compound & system & functional & remark & result \\
\hline
clean tungsten (110) surface & reaction AlMe2(OiPr) → AlC4H10O* + CH3* (AlMe2(OiPr) = isopropoxodimethylaluminium) at a full inhibitor layer of butanethiol (bound by BuSH → C4H9* + S* + ½ H2; 2.7 per nm²), less one molecule per cell,, surface cell area 1.48 nm², p = 10 Pa & transition-state theory on optB88-vdW//r2SCAN+rVV10 & not checked against measurements; with estimated vibrations & Arrhenius activation energy at 250 °C, relative to the adsorbed state 0.31 eV; log k (base 10, k in s⁻¹) for the surface reaction from the adsorbed state at 250 °C 10.1; log10 of the rate constant of the reverse reaction in s⁻¹ at 250 °C 10.3; log10 of the forward turnover frequency in s⁻¹ at 250 °C, neglecting the reverse reaction 4.3 \\
gas-phase dissociative ionization e⁻ + AlMe(OH2) → Al(OH2) + CH3⁺ + 2 e⁻ & - & PBE0-D3(BJ)//ωB97X-D3(BJ) & not checked against measurements; a structure keeps a stray imaginary mode & thermochemical threshold at 0 K 12.86 eV \\
the reaction SiH2N(C(CH3)(NCH(CH3)2))(CH(CH3)2)* → iPr-amd* + SiH2* on Co(0001) & iPr-amd: N,N'-diisopropylacetamidinate & optB88-vdW//rev-vdW-DF2 & not checked against measurements & reaction energy with each species adsorbed separately -0.03 eV \\
TaN(10-11) surface reaction Ta(NH)I2* → Ta(NH)I* + I* (ε phase, N-terminated slab) & - & harmonic transition-state theory on RPBE//rev-vdW-DF2 & - & log10 k_fwd (s⁻¹) at 200 °C 6.9; log10 k_fwd (s⁻¹) at 300 °C 7.8; log10 k_fwd (s⁻¹) at 400 °C 8.5; lg(k_rev/s⁻¹) at 300 °C, site-normalised, unit coverages 5.7 \\
gas-phase dissociation GaCpMe2⁺ → GaCpMe + CH3⁺ & - & ωB97M-V//ωB97X-D3(BJ) & not checked against measurements & D(0 K) 5.14 eV \\
electron-attachment-induced fragmentation of vapor-phase IrO2H into Ir(O)H⁻ and neutral O & - & PBE0-D3(BJ)//ωB97X-D3(BJ) & not checked against measurements & thermochemical threshold at 0 K 3.72 eV \\
aluminium nitride & O(i) center, in the q = 0 charge state & r2SCAN & - & Bader effective charge of an individual N atom at a distance of 1.5 Å from the defect center -1.41 e; Bader effective charge of an individual Al atom at a distance of 1.7 Å from the defect center 2.42 e; Bader effective charge of an individual Al atom at a distance of 1.8 Å from the defect center 2.43 e; Bader effective charge of an individual N atom at a distance of 2.4 Å from the defect center -2.36 e; avg. Bader charge (2 Al sites, 2.7 Å from defect center) 2.40 e; avg. Bader charge (2 N sites, 2.7 Å from defect center) -2.38 e \\
amorphous oxide with a metal composition of In:Ga:Zn = 1:3:2 & O atom (bonded to 1 In, 1 Ga and 1 Zn; 2.95 Å from the defect) at an O vacancy (charge 0; the missing O was bonded to 2 In and 1 Ga; nearest metals In at 1.6 Å, Ga at 1.9 Å, In at 2.0 Å, Ga at 3.2 Å and Ga at 3.2 Å) & HSE06 on r2SCAN geometries & such values missed their lab check; a learned potential made the glass & ¹⁷O quadrupolar coupling constant C_Q 4.74 MHz \\